Calculated properties

formula  space group  case  theory  remark  result
quartz (SiO2)  P3221  Ga–K complex (Ga_Si–K_i), global-minimum configuration found for each charge state  HSE06  depends on the cell's size; not checked against measurements  ΔV_rel (q = +1, EF = EV) 40.7 Å^3; defect relaxation volume in charge state +1 at EF = E_CBM 57.5 Å^3
CF2CCHC(CF2)O adsorbed on Al/Cu-terminated θ-CuAl2(101)  -  -  rev-vdW-DF2  -  minimum bond length from adsorbed-species oxygen to surface aluminum 1.95 Å; minimum bond length from adsorbed-species carbon to surface aluminum 2.00 Å; O–C bond distance in the adsorbate 1.38 Å; maximum C–C bond distance in the adsorbate 1.50 Å; longest C–F bond in the adsorbed species 1.40 Å
Mo(110) (clean)  -  band of the rock of CH3 bonded to Si (mixed with the rock of CH3 bonded to Mo and Si; the lower in wavenumber of 2 such; one mode per cell) at the reacting site after the step SiHMe3 → SiMe3* + H*, in-plane cell area of 1.1 nm²  r2SCAN+rVV10  such values missed their lab check in r2SCAN+rVV10; the product may have lower forms  harmonic normal-mode frequency 729 cm⁻¹; harmonic wavenumber with deuterium substituted for hydrogen 536 cm⁻¹
AlN  -  Y–vacancy complex (YAl–VAl), charge 0, spin 3/2, about Cs symmetry, nucleus: Al with 4 N at 1.87 to 1.88 Å, 1.88 Å from the atom with the most spin, mean of 2 alike  DD-PBE0 on HSE06 geometries  the isotropic part lacks core polarization  ²⁷Al Fermi contact coupling A_iso -9.41 MHz; b(²⁷Al) = (A∥ − A_iso)/2 0.39 MHz